Calculated properties

Q: What does DFT-r2SCAN give for the Co2Ge(210) surface [#62] (CoGe termination above Co)?
A: The moment within spheres of topmost atoms (Co) is 1.98 μB.

Q: What does DFT-HSE06 give for the GdCuO2(11-20) surface [#166] (GdCuO2 termination above GdCuO2, from the bulk band edges)?
A: The ionization potential is 4.8 eV.